Calculated properties

Formula & Symmetry & System & Method & Theoretical widest gap near the Fermi level [eV] & Theoretical gap between filled and empty levels [eV] & expt. \\
\hline
GeSi$_{2}$ & P$\bar{3}$m1, trigonal & (0001) biaxial strain ε = +1% (a {111} plane of the underlying cubic structure) & GGA-PBEsol & 0.456 & 0.456 & - \\
6H-CSi & P6$_{3}$mc, hexagonal & Si-site Ga (site 3 of 3), substituted fraction x = 1/24 & GFN1-xTB (tight binding) & 2.131 & 0.000 & undoped CSi (6H, P63mc): band gap = 2.86 eV (298 K, indirect) \\
La$_{2}$LuO$_{6}$Y & P3m1, trigonal & neutral O vacancy (next to 3 La and 1 Y), 30-atom simulation cell & HSE06@PBE & 4.133 & 1.323 & - \\
MgMn$_{3}$Te$_{4}$ & P$\bar{4}$m2, tetragonal & neutral Mn vacancy (site 1 of 2), 32-atom simulation cell & GGA-PBEsol & 0.703 & 0.000 & - \\
Be4TeO7 & F-43m & - & GGA-PBE & 2.293 & 1.289 & - \\
HfO$_{4}$Zr & Cmmm, orthorhombic & - & RPBE & 3.647 & 3.647 & - \\
Zn4SSeTe2 & Amm2, orthorhombic & neutral Zn vacancy (next to 2 S and 2 Te), supercell size: 32 atoms & GGA-PBE & 1.002 & 0.000 & - \\
AlBNP & P3m1 & Ga substituting for Al, 1 in 9 & DFT-LDA & 0.511 & 0.511 & - \\